First-principles data

With GGA-PBE, we obtain for a neutral vacancy on the antimony sublattice (VSb) (next to 3 B) in AlB4Sb5 (Cm, no. 8) (supercell size: 30 atoms) a mean radial shift ⟨Δr⟩ of the defect's first neighbours (negative if inward) of -0.097 Å and a maximum host-atom displacement Δr_max of 2.812 Å. With GGA-PBEsol, we obtain for Ge2Pb3SiSn2 (Fmm2, no. 42) a density of states within about 0.4 eV of the Fermi energy of 0.150 states/eV per atom and a mixing energy relative to Si2GeSn and Pb2GeSn in the Pmm2 structure of 34.39 meV per atom.